DFT results

transition-state theory on r2SCAN+rVV10 (no better than guessing on published processes) run on bare Ru(0001) against SiOCH (modelled by methylated amorphous SiO2 with 2.8 Si-CH3 and 1.4 OH per nm²), initial uptake of tricarbonyl(trimethylenemethane)ruthenium after the inhibitor benzotriazole (100 Pa; a layer with a one-molecule gap in each cell wherever it stays), precursor partial pressure 10 Pa (remark: this method missed its lab check on sticking probabilities; first steps on ideal surfaces, not a film's selectivity; one patch of a glass that a learned potential made; the slab may have a lower form; this approach missed its lab check on selectivity; uptake on Ru(0001) may be too high; uptake on SiOCH may be too low) finished: log10 of the relative uptake rate on Ru(0001) versus SiOCH at 150 °C = 11.0